Task: estimate the PBEsol result for intermetallic Ti₃WIrCu₅ (space group Amm2, no. 38) (pressurized to 2 GPa).
Answer: DOS within ~0.2 eV of E_F 0.688 states/eV per atom